Simulation summary

compound & case & theory & remark & result \\
\hline
Ir(211) with adsorbed CHCHCHC & - & rev-vdW-DF2 & - & net Bader charge on the adsorbate -0.51 e; work function change on adsorption (one adsorbate per 1.09 nm²) -0.57 eV; highest harmonic wavenumber of the adsorbate 3042 cm-1 \\
InGaZnO$_{4}$ in a low-density amorphous state at 4.75 g/cm³ & O atom (of a hydroxyl; neighbours Zn at 2.03 Å (which has 4 O), Zn at 2.09 Å (4 O), In at 2.15 Å (5 O); H at 0.980 Å; 0.98 Å from the defect) at interstitial H (charge +1; as a hydroxyl; nearest metals Zn at 2.4 Å, In at 2.5 Å, Zn at 2.8 Å, Zn at 2.9 Å and Ga at 3.2 Å) & r²SCAN & not checked against measurements; a learned potential made the glass; includes a lasting rearrangement of the glass; without the cell's charged background, about 0.2 eV higher per unit of positive charge; with the core hole its sign may differ & initial-state O 1s binding-energy shift (relative to its element's mean in the defect-free film) 0.74 eV; initial-state O 1s binding-energy shift (relative to the same atom without the defect) 1.04 eV \\
hydroxylated ($\bar{1}$11) surface of monoclinic HfO$_{2}$ with 2.3 terminal and 2.3 bridging OH groups per nm² & Cl atom (bonded to Mo; one of 2 alike) of intact adsorbed MoOCl4, coverage 0.76 per nm² & PBEsol ΔSCF on r²SCAN+rVV10 geometries & not checked against measurements; partly dissociated, with a bond stretched by over 18%; a bond of the surface opens; less sure, as electrons probably drifted into a level that the hole pulls down & core-level Cl 2p3/2 binding-energy shift (relative to Cl bonded to Mo in gaseous MoOCl4) -2.22 eV \\
Si$_{32}$P$_{4}$O$_{74}$ supercell representing PSG with Si/P = 8 & one He atom & r²SCAN+rVV10 & not checked against measurements; the glass is a bond-switching model & barrier to permeation (highest point of the easiest path through the glass, relative to the free gas, median over 5 cells) 0.20 eV; barrier to permeation with zero-point energy (highest point of the easiest path through the glass, relative to the free gas, median over 5 cells) 0.24 eV; barrier to diffusion (highest point of the easiest path through the glass, relative to the lowest site, median over 5 cells) 0.24 eV; barrier to diffusion with zero-point energy (highest point of the easiest path through the glass, relative to the lowest site, median over 5 cells) 0.27 eV \\